First-principles data

WSn2S4Se2 (space group C2/m) / DFT (LDA) / density of states N(E) averaged over approximately E$_{F}$ ± 0.2 eV: 0.495 states/eV per atom
nickel monoaluminide (NiAl) (space group P2$_{1}$3) / DFT-HSE06 / computed E$_{g}$: 0.00 eV [measured: NiAl (CsCl structure, Pm-3m): band gap 0 eV (metallic, no gap)]
Cd2Hg2S2SeTe (space group Amm2) / mBJ / computed lowest direct band-gap energy E$_{dir}$: 0.601 eV
FeCoSi (space group P6$_{3}$/mmc) / DFT-r2SCAN / magnetization M: 1.07 μ_B/atom
Si$_{10}$H$_{16}$O$_{5}$ (space group P1), P = 2 GPa / r²SCAN+D3(BJ) / volume: 11.8 A^3/atom
MnNi$_{2}$Ga$_{3}$ (space group P4/mmm) / MACE-MPA-0 (machine-learned potential) (remark: not the ground state) / C$_{44}$: 74.55 GPa / Γ-point frequency of the computational cell's topmost phonon branch: 205.6 cm-1 / polycrystalline Poisson's ratio ν (Hill average): 0.376 / longitudinal wave speed c$_{L}$ in a polycrystal: 4.519 km s⁻¹ / polycrystalline transverse sound velocity: 2.014 km s⁻¹ / Debye temperature Θ$_{D}$ from the average sound velocity: 288.6 K
Y$_{4}$IrSe$_{3}$ (space group Cmmm) / TM (remark: doubtful: it includes the strain energy of another functional's geometry) / E$_{f}$: -1.56 eV/atom
PdRuF$_{6}$ (space group R$\bar{3}$) / DFT-r2SCAN / maximum atom-resolved spin moment: 1.566 μ_B
CaOF (space group C2/m), ε$_{biax}$ = +3.6% in the (001) plane, all other strains zero / B3LYP / computed lowest direct band-gap energy E$_{dir}$: 6.302 eV
AuC2N3 (space group Cmcm) / GAM / CBM effective mass: 0.33 m_e
BaSrMgS$_{2}$I$_{2}$ (space group Cmmm) / DFT-r2SCAN (remark: doubtful) / harmonic average of the effective mass of holes over crystal directions: 0.825 m_e
MnRhCoAl (space group P$\bar{4}$3m) / DFT-PBEsol / bulk modulus B$_{0}$: 202 GPa